Computed values

Formula	Space group	System	Method	Average volume per atom [Å^3/atom]
InAlPAs	#160	under an applied pressure of 3 GPa	PBEsol	23.1
tungsten nitride W3N	#182	-	HSEsol	12.9